DFT results

* RuBe3 (I4/mmm), gap: HSE06, wavelength: 193, period: 100, width: 30, height: 150: r2SCAN, with independent particles film's refractive index n at 193 nm 2.13, film's extinction coefficient k at 193 nm 2.25
* SrCaSbI (R3m), gap: G0W0, wavelength: 193, period: 100, width: 30, height: 150: r2SCAN with the gap of G0W0 from r2SCAN, with independent particles film's refractive index n at 193 nm 1.92, film's extinction coefficient k at 193 nm 1.50
* Ni2CrWO8 (Amm2), gap: G0W0, wavelength: 193, period: 100, width: 30, height: 150: r2SCAN with the gap of VASP's G0W0 from r2SCAN, with independent particles film's refractive index n at 193 nm 2.02, film's extinction coefficient k at 193 nm 1.01
* Hg3TaW2S6 (Amm2), gap: HSE06, wavelength: 193, period: 100, width: 30, height: 150: r2SCAN+rVV10, with independent particles film's refractive index n at 193 nm 2.04, film's extinction coefficient k at 193 nm 1.94
* Ba2LaNbO6 (C2/m), gap: HSE06, wavelength: 193, period: 100, width: 30, height: 150: r2SCAN with the gap of HSE06, with independent particles film's refractive index n at 193 nm 2.18, film's extinction coefficient k at 193 nm 1.27
* YScSbSe (R3m), gap: HSE06, wavelength: 193, period: 100, width: 30, height: 150: r2SCAN, with independent particles film's refractive index n at 193 nm 1.80, film's extinction coefficient k at 193 nm 2.03
* Pb3MoO6 (P-1), gap: HSE06, wavelength: 193, period: 100, width: 30, height: 150: r2SCAN with the gap of HSE06, with independent particles film's refractive index n at 193 nm 2.18, film's extinction coefficient k at 193 nm 1.31
* FeGa2N3 (Cmc21), gap: G0W0, wavelength: 193, period: 100, width: 30, height: 150: r2SCAN with the gap of VASP's G0W0 from r2SCAN, with independent particles film's refractive index n at 193 nm 2.09, film's extinction coefficient k at 193 nm 0.97